{"formula": "alpha-FeSi2", "xc": "GGA-PBEsol", "density of states within about 0.4 eV of the Fermi level [states/eV per atom]": 0.408}
{"formula": "orthorhombic TiAg4", "sg": "Immm", "xc": "GGA-PBEsol", "remark": "doubtful: it relaxed to a cell whose proportions differ from the given one's by over 8%", "elastic Debye temperature [K]": 277.4}
{"formula": "tetragonal ScGeNbO6", "sg": "P42nm", "case": "Sn(Nb) defect, 1 out of 4", "xc": "GGA-PBEsol", "calculated widest gap near the Fermi level [eV]": 2.201, "calculated gap between filled and empty levels [eV]": 0.000}
{"formula": "trigonal V2W3C2N3", "sg": "P3m1", "case": "S(N) defect (next to 6 W), 1 out of 12", "xc": "BEEF-vdW", "density of states within about 0.4 eV of the Fermi level [states/eV per atom]": 0.302}
{"formula": "monoclinic NbWMoSe6", "sg": "Cm", "case": "atomically thin sheet, layer count 1", "xc": "r2SCAN+D3(BJ)-ATM", "cleavage energy [J/m²]": 0.4}
{"formula": "hexagonal PtPd3", "sg": "P-6m2", "case": "(11-20) face, 8.2-Å-thick slab", "xc": "optB88-vdW", "remark": "doubtful: it includes the strain energy of another functional's geometry", "surface energy [J/m²]": 2.0}
{"formula": "tetragonal Ta5Nb3C8", "sg": "P4/mmm", "case": "neutral V(Nb) defect (site 1 of 2), supercell size: 32 atoms, reference: pure elements", "xc": "PET-OMat-S (machine-learned potential)", "defect formation energy [eV]": 3.6}
{"formula": "VSe5", "case": "Nb substituting for V in a sheet, 1 in 6", "xc": "HISS", "net spin moment of the cell [μB]": 4.036, "largest spin moment on one atom [μB]": 1.622}
{"formula": "orthorhombic Sr2CaMoN4", "sg": "Pmn21", "case": "neutral V(Sr) defect, supercell size: 32 atoms, reference: pure elements", "xc": "GGA-PBEsol", "defect formation energy [eV]": 5.7}
{"formula": "InAl3B2P6", "sg": "P1", "case": "neutral B vacancy (site 2 of 2), 24-atom cell, from the pure elements", "xc": "HSE", "remark": "doubtful: it includes the strain energy of another functional's geometry", "defect formation energy [eV]": 1.3}
{"formula": "Mg2Ir3Sb", "case": "slab model of the (10-10) surface, thickness: approx. 8 Å, indexing: ordered cell, substitution: Cd for outermost Mg", "xc": "LDA", "density of states within about 0.2 eV of the Fermi level [states/eV per atom]": 0.641}
{"formula": "tetragonal Ta2Si", "sg": "I4/mcm", "case": "Ge(Ta) defect, 1 out of 16", "xc": "GGA-PBEsol", "density of states within about 0.4 eV of the Fermi level [states/eV per atom]": 0.577}